DFT results

Formula, Space group, Functional, Formation energy [eV/atom], expt.
AgAuO2 (silver gold oxide), P21/c, r2SCAN, -0.2, -
Hf-Zr compound HfZr7, P-6m2, r2SCAN, 0.0, -
gamma-orthorhombic boron, -, HSE06, 0.0, B (amorphous): formation enthalpy = 0.9 kcal/mol (298 K)
SrSn3S4 (strontium tin sulfide), R-3m, HSEsol, -0.8, -